rhombohedral CsTaO3 (caesium tantalate) in R3m, #160
functional: r²SCAN
magnetization M: 0.0 μ_B/atom

orthorhombic KSrNi4As4 in Cmmm, #65
functional: r2SCAN+rVV10
atomic volume: 18 Å^3/atom

orthorhombic SrNi2Si in Pmmn, #59
functional: r2SCAN+rVV10
mass density: 5.34 g cm⁻³
ΔE vs. competing phases: -46 meV per atom
cohesive energy (E_coh): 4.64 eV per atom
total density of states (TDOS) at EF: 0.31 per eV per atom

trigonal PdZr3S6 in P31m, #157
functional: r²SCAN
ΔHf: -1.6 eV per atom